Compound & Symmetry & System & Theory & Result \\
\hline
Na2MnSnO4 & P2/m & spins ferromagnetic & DFT (PBEsol) & density of states within about 0.4 eV of the Fermi level 0.153 states/eV per atom; spin polarisation near the Fermi level 82.17 %; largest spin moment on one atom 4.371 μB \\
intermetallic HfNb$_{3}$Pt$_{8}$ & Immm & - & AM05 & density of states within about 0.4 eV of the Fermi level 0.420 states/eV per atom \\